DFT results

PdAuSn₆Bi₂ [C2] by GGA-PBEsol → density 9.429 g/cm³, mean distance to the nearest neighbour 2.819 Å, lattice constant a 6.551 Å, lattice constant b 11.83 Å, lattice constant c 6.517 Å, β of the conventional cell 90.11 °